1. clean β-Si3N4(10-10) surface, Si atom (in C3H9Si; bonded to 3 C, and to N of the surface) of reacted SiMe3Cl (split into C3H9Si (on N) and Cl (on Si)), coverage 0.76 per nm²: HSE06 ΔSCF on r2SCAN+rVV10 geometries (remark: its lab check passed, but had no case like this; other products may be lower) core-level Si 2p3/2 binding energy (from the vacuum level of the adsorbate-free surface, calibrated to one measured line) 106.00 eV, core-level Si 2p3/2 binding-energy shift (relative to the substrate's own line) -1.44 eV
2. an O vacancy with added 2 F near the interface of amorphous Al2O3 on monolayer MoS2, 1.5 Å into the amorphous Al2O3 from interface 1: HSE06+D3(BJ) (remark: one site in one model; shallow levels aren't counted) stable charge across the gap of monolayer MoS2 0.00 e
3. gaseous GeF(NH2)3, name: triaminofluorogermane: binary-encounter-Bethe (BEB) theory on G0W0 levels//ωB97X-D3(BJ) (remark: not checked against measurements) electron-impact ionization rate coefficient (Maxwellian electrons, kT = 2 eV) 2.3e-16 m³/s, electron-impact ionization rate coefficient (Maxwellian electrons, kT = 3 eV) 2e-15 m³/s, electron-impact ionization rate coefficient (Maxwellian electrons, kT = 5 eV) 1.4e-14 m³/s, electron-impact ionization rate coefficient (Maxwellian electrons, kT = 10 eV) 7.7e-14 m³/s
4. hexagonal 2H-WSe2 (P63/mmc) with Se sites 1.56% occupied by Cl (5.0×10²⁰ dopants/cm³), bulk layered crystal, periodic array of neutral dopants, at the undoped r2SCAN+rVV10 lattice, no spin-orbit coupling: r2SCAN on r2SCAN+rVV10 geometries (remark: not checked against measurements) band velocity relative to the undoped band's (corrected for the array's band folding, at the Fermi surface) 0.94, spectral weight kept by the unfolded band (at the Fermi surface) 75 %, share of the band on Cl (at the Fermi surface) 2.6 %, share of the band on the replaced atom before doping (at the Fermi surface) 0.4 %
5. CH3OH* dissociation to CH2OH* + H* on PF3/Mo(110) with 3.6 PF3 species/nm², 1.12 nm² cell: optB88-vdW//rev-vdW-DF2 (remark: the same calculation in rev-vdW-DF2 missed its lab check on clean surfaces' barriers) activation barrier from the adsorbed reactant 0.86 eV, reverse activation barrier from the separately adsorbed products 1.16 eV, energy of the transition state less that on the clean surface, both relative to the gas -0.33 eV
6. Ir(CH3NC(CH3)NCH2)(CO)2 adsorbed on Ir(111) precovered with 23.6 B per nm², 1.61 nm² cell: rev-vdW-DF2 (remark: the surface itself rearranges; the search may have missed a lower arrangement of the layer) net Bader charge on the adsorbate -1.76 e, work function change on adsorption -1.06 eV, highest harmonic wavenumber of the adsorbate 3059 cm-1
7. 3C-gallium phosphide, Ga-site Pt (Pt_{Ga}): DD-RSH-CAM (remark: a charge may not be stable) lowest stable charge -3 e
8. interstitial H atom near the interface of In0.5Ga0.5As strained in-plane to InP(001), 1.1 Å into the InP from interface 1, bonded to 1 P at charge +1, bonded to 2 In at charge -1: HSE06 (remark: one site in one model; a metastable level; this method missed its lab check) transition level above valence band of In0.5Ga0.5As (0/-1) 0.51 eV, transition level below conduction band of In0.5Ga0.5As (0/-1) 0.01 eV, transition level above valence band of InP (0/-1) 0.97 eV, transition level below conduction band of InP (0/-1) 0.35 eV
9. trinickel silicide (Pm-3m), Sn interstitial (Sn_{i}): optB86b-vdW on r2SCAN geometries (remark: not checked against measurements; a lower, disordered structure isn't counted; it pushes an atom of Ni off its site) solution energy (against bulk Sn) 4.77 eV
10. monoclinic gallium(III) oxide, Mg-Ge pair (Mg_{Ga}–Ge_{Ga}), charge +1, spin 1/2, on the Ga site with 4 O at a mean 1.84 Å and the Ga site with 6 O at a mean 2.00 Å, about C1 symmetry, nucleus: Ga with 4 O at 1.82 to 1.91 Å, 3.27 Å from the atom with the most spin: r2SCAN on HSE06 geometries net spin on the atom (in its Voronoi cell) -0.004 electrons
11. cobalt (P63/mmc), isolated 1.19 nm thick (0001) slab, 6 atomic layers, with 9.6 N atoms/nm² adsorbed in an ordered layer on the top face, 300 K, current along [1-100]: r2SCAN on rescaled PBEsol geometries (remark: not checked against measurements) ballistic conductance per width (Fermi level shifted by -0.2 eV) 13.1 G₀/nm, ballistic conductance per width (Fermi level shifted by -0.1 eV) 13.6 G₀/nm, ballistic conductance per width (Fermi level shifted by +0.1 eV) 14.2 G₀/nm, ballistic conductance per width (Fermi level shifted by +0.2 eV) 15.1 G₀/nm
12. HfZrO4 (Pc), F on O's site next to Y on Hf's site, polar orthorhombic phase, Hf and Zr in alternate (001) planes, charge +1, spin 1/2, on the O site with 2 Hf and 1 Zr at a mean 2.11 Å, about C1 symmetry, nucleus: Zr with 7 O at 2.09 to 2.26 Å, 2.12 Å from the atom with the most spin: DD-PBE0 on HSE06 geometries (remark: a lower, rearranged state exists; the isotropic part lacks core polarization) axial ⁹¹Zr hyperfine coupling b (A∥ = a + 2b) 0.33 MHz
13. amorphous In-Ga-Zn oxide (In:Ga:Zn = 10:1:1), O atom (bonded to 4 In; 3.23 Å from the defect) at an O vacancy (charge +2; the missing O was bonded to 3 In and 1 Ga; nearest metals Ga at 2.0 Å, In at 2.3 Å, In at 2.4 Å, In at 2.9 Å and In at 3.5 Å): r2SCAN (remark: such values missed their lab check; a learned potential made the glass; includes a lasting rearrangement of the glass) quadrupole coupling C_Q of ¹⁷O 2.49 MHz, field-gradient asymmetry η 0.65
14. wurtzite gallium nitride, Fe-Ca pair (Fe_{Ga}–Ca_{Ga}), charge 0, spin 2, about Cs symmetry, nucleus: Ga with 4 N at 1.94 to 1.98 Å, 3.17 Å from the atom with the most spin: PBEsol on HSE06 geometries quadrupole coupling eQVzz/h of ⁶⁹Ga 9.89 MHz, net spin on the atom (in its Voronoi cell) 0.013 electrons
15. PH3 adsorbed on the Si-terminated Mo5Si3(110) surface: detailed balance with unit sticking on rev-vdW-DF2 (remark: this method missed its lab check on binding energies) log10 of the desorption rate constant in s⁻¹ (200 °C) 2.3, log10 of the desorption rate constant in s⁻¹ (300 °C) 4.8, log10 of the desorption rate constant in s⁻¹ (400 °C) 6.5
16. a-InGaZnO (In:Ga:Zn = 2:1:3), Ga atom (bonded to 5 O; to 4 O without the defect; 3.79 Å from the defect) at interstitial H (charge +1; as a hydroxyl; nearest metals Zn at 2.4 Å, Zn at 2.5 Å, In at 2.5 Å, Ga at 2.7 Å and In at 2.7 Å): LAK on r2SCAN geometries (remark: such values missed their lab check; a learned potential made the glass; includes a lasting rearrangement of the glass) quadrupole coupling C_Q of ⁷¹Ga 14.6 MHz
17. aqueous conversion of [Sn(NH3)(OH)(H2O)2]⁺ (distorted seesaw, singlet) to [Sn(NH3)(OH)(H2O)3]⁺ (square pyramidal, singlet), balanced by liquid water: ωB97M-V/SMD//B3LYP-D4 with no outer waters (remark: not checked against measurements) standard Gibbs energy change at 25 °C 16.3 kJ/mol
18. OH–Si(111) with one OH on every atop site, band of the antisymmetric C-H stretch of CH3 bonded to Si (6 modes per cell) at the reacting site after the step O-H* + SiMe3(NMe2) → O-SiMe3* + HNMe2, 1.2 nm² cell: rev-vdW-DF2 (remark: an idealized termination; the product may have lower forms) mean length of the stretching bonds 1.103 Å
19. bare m-HfO2(-111) surface, Cl atom (bonded to Ta, and to Hf of the surface; one of 2 alike) of intact adsorbed TaCl5, coverage 0.76 per nm²: r2SCAN ΔSCF on r2SCAN+rVV10 geometries (remark: not checked against measurements) core-level Cl 2p3/2 binding-energy shift (relative to Cl bonded to Ta in gaseous TaCl5, a mean over 5 such atoms) -1.99 eV, initial-state part of the Cl 2p3/2 shift (relative to Cl bonded to Ta in gaseous TaCl5, a mean over 5 such atoms) -0.92 eV, final-state (screening) part of the Cl 2p3/2 shift (relative to Cl bonded to Ta in gaseous TaCl5, a mean over 5 such atoms) -1.07 eV
20. hexagonal boron nitride, Be-Be pair (Be_{B}–Be_{B}), at the measured lattice, charge +1, spin 3/2, about C1 symmetry, nucleus: B with 3 N at 1.43 to 1.45 Å, 1.43 Å from the atom with the most spin: DD-PBE0 on HSE06 geometries isotropic ¹¹B hyperfine coupling a -8.87 MHz, axial ¹¹B hyperfine coupling b (A∥ = a + 2b) 1.39 MHz, quadrupole coupling eQVzz/h of ¹¹B 3.88 MHz, net spin on the atom (in its Voronoi cell) 0.002 electrons
21. Al diffusion in the Σ9 symmetric tilt grain boundary of fcc Cu with (114) boundary plane and [1-10] tilt axis: RPBE (remark: the same calculation in r2SCAN missed its lab check; may depend on the cell's width) activation energy in the easiest direction minus the bulk's -0.37 eV, activation energy in the easiest direction minus the bulk's, plus the segregation energy -0.40 eV
22. In:ZrO2 in the antipolar Pbca phase, 6.25 cation% In, with compensating V_O on 1.56% of O sites, clamped to the polar phase's (111) plane at -2% biaxial strain, in its own lowest orientation, one quasi-random Zr30In2O63 cell: LDA (remark: not checked against measurements) energy relative to the polar Pca21 film -14.1 meV per formula unit
23. amorphous indium gallium oxide with an atomic In:Ga ratio of 1:2, O atom (neighbours Ga at 1.85 Å (which has 4 O), Ga at 1.90 Å (5 O), In at 2.11 Å (5 O); 2.6 Å from the defect) at an O vacancy (charge +2; the missing O was bonded to 3 Ga; nearest metals Ga at 1.8 Å, Ga at 2.1 Å, Ga at 2.8 Å, In at 3.1 Å and Ga at 3.5 Å): r2SCAN with a full core hole (remark: such values missed their lab check; a learned potential made the glass) shift of the onset of the O K-edge absorption (relative to the same atom without the defect) 0.34 eV, shift of the centroid of the O K-edge absorption (relative to the same atom without the defect) 0.32 eV
24. an extra Fe atom in hydrogenated amorphous silicon nitride (SiN:H) with 20% H, mean over cells' lowest sites: DD-PBE0 on r2SCAN geometries (remark: not checked against measurements; the glass is a bond-switching model; the guest binds to a flaw of the glass in some cells; this method may prefer other sites) transition level above valence band (+2/0) 2.65 eV
25. Gd-doped m-HfO2 (P21/c), 12.5 cat% Gd, with 3.12% compensating O vacancies, clamped to the polar phase's (001) plane at 0% biaxial strain, in its own lowest orientation, one quasi-random Hf28Gd4O62 cell: r2SCAN+rVV10 mean bond length of Gd 2.307 Å
26. rearranged amorphous SiO2 with free OH groups after adsorption of 5.5 HCl/nm², reaction HCl(g) → HCl(surface, split or whole), 1.45 nm² cell: rev-vdW-DF2//r2SCAN+rVV10 (remark: not checked against measurements; a rebuilt layer, which a real surface needn't reach; its edge-sharing tetrahedra may be unusually reactive; one patch of a glass that a learned potential made) mean reaction energy (from zero up to this coverage) -0.77 eV, mean reaction energy (from 4.1 per nm² up to this coverage) -0.39 eV
27. clean (001) surface of monoclinic ZrO2, ordered monolayer of the phosphonic acid C10H6F17O3P (R-PO(OH)2 → RPO3H* + H*, R = 1H,1H,2H,2H-perfluorodecyl, H* on a surface anion), 3.73 molecules per nm², 1 per cell: BEEF-vdW on rev-vdW-DF2 geometries (remark: not checked against measurements; the surface may rebuild to a lower form) reaction energy per molecule (from the uncoated surface and the gas, negative if favourable) -3.36 eV
28. tetragonal P42/nmc Hf0.5Zr0.5O2 with Tm substituting 6.25% of the cation sites and charge-compensating vacancies on 1.56% of the O sites, stress-free, one quasi-random Hf15Zr15Tm2O63 cell: LDA (remark: not checked against measurements; 4f levels left out) calculated band gap (counting any defect levels) 4.03 eV
29. amorphous In-Zn oxide (In:Zn = 1:1), Zn atom (bonded to 3 O; to 4 O without the defect; 1.67 Å from the defect) at an O vacancy (charge 0; the missing O was bonded to 1 In and 2 Zn; nearest metals Zn at 1.4 Å, Zn at 1.7 Å, In at 1.9 Å, Zn at 3.4 Å and Zn at 3.5 Å): LAK on r2SCAN geometries (remark: such values missed their lab check; a learned potential made the glass) quadrupole coupling C_Q of ⁶⁷Zn -7.0 MHz
30. cyclo[CH(CH3)CH2CH2CH2CH2] surface species on rhodium (100): rev-vdW-DF2 shortest bond from adsorbate H to surface Rh 2.01 Å, longest C-C bond length within the adsorbate 1.55 Å, C-H bond length within the adsorbate 1.14 Å
31. N_O defect near the interface between amorphous HfO2 and the amorphous InGaZn4O7 beneath it, 0.2 Å into the amorphous InGaZn4O7 from interface 2, at a site bonded to 2 Hf + 1 Zn: HSE06 (remark: one site in one model; one charge is only metastable; the glass itself may hold the carrier; includes a wider rearrangement of the stack; not converged with the cell's size; this method missed its lab check; includes rebonding) vertical level above valence band of amorphous InGaZn4O7 (charge +2 to +3) 0.33 eV, relaxation energy after the vertical transition (charge +2 to +3) 2.45 eV, mass-weighted displacement ΔQ between the charge states (+3/+2) 18.6 amu^½ Å
32. Pbcn GeO2 (110) slab model (α-PbO2 prototype, 4 cation layers, no substrate), indexed on a 4.3 × 5.3 × 4.8 Å cell, with 3 H2O taken up on each face per 33 Å² cell: r2SCAN+rVV10 (remark: not checked against measurements; some molecules are loosely bound and turn easily; sensitive to the arrangement of H; the k-mesh can miss a band edge) electron affinity (from the bulk band edge, mean of both faces) 5.09 eV